Cd(Ga) (site 1 of 3) in Ga3In3As2Sb4 in Pmm2 (1/6 substitution) was studied in TPSS (remark: doubtful: it includes the strain energy of another functional's geometry), where its substitution energy equals 0.65 eV.
Within r2SCAN, Cd(V) in scheelite-type VLuO4 in I41/a (1/4 substitution) is found to have a net spin moment of the cell of 3 μB and a largest spin moment on one atom of 0.712 μB.
Within HSE06, PdPtHfSc in F-43m is found to have a density of states within about 0.4 eV of the Fermi level of 0.592 states/eV per atom.
Within vdW-DF3-opt1, NiNb2Ge2 in C2/m is found to have a density of states within about 0.2 eV of the Fermi level of 0.316 states/eV per atom.
Within HSE06+D3, GaIn2Bi2SbSe9 in Cm (remark: doubtful: the cells may differ in a second way, such as a distortion that only some of them made, so their differences needn't come from the stated change) is found to have a theoretical band gap of 0.93 eV.
As(i)× in Fr3As in P63/mmc (in the arsenic-rich limit, using a cell of 24 atoms) was studied in PET-MAD-S 1.6 (machine-learned potential), where its formation energy equals -0.98 eV.
Ti2Cu3Si in P63/mmc was studied in HSE06, where its density of states within about 0.4 eV of the Fermi level equals 0.359 states/eV per atom, its spin polarisation near the Fermi level equals 4.67 % and its largest spin moment on one atom equals 1.186 μB.
Within HSE06, W(V) (site 1 of 2) in V3CaSb4 in Fmmm (1/12 substitution) is found to have a substitution energy of 1.38 eV.